Compound & Symmetry & System & Functional & Mean electron mass [electron masses] \\
\hline
KMgP & P4/nmm & - & PBEsol+D3(BJ) & 0.28 \\
InAl$_3$As$_3$Sb & #46 & - & PBE+D3(BJ) & 0.09 \\
La$_2$O$_3$ & #206 & fixed Gd$_2$O$_3$ cell & DFT-PBE & 0.72 \\
WMoSe$_2$Te$_2$ & #156 & at 1.5 gigapascals & GLLB-SC & 0.43 \\
SiCO$_4$ & #5 & - & DFT (r2SCAN) & 0.58 \\
Y$_3$TlZnP$_4$ & #215 & - & DFT (r2SCAN) & 0.64 \\
W$_4$S$_3$Se$_5$ & #156 & -1% biaxial strain parallel to (0001) & DFT (LDA) & 0.46 \\
YScIn$_2$N$_4$ & #69 & uniaxially strained by +1.5% along [010] & DFT-PBE & 0.18 \\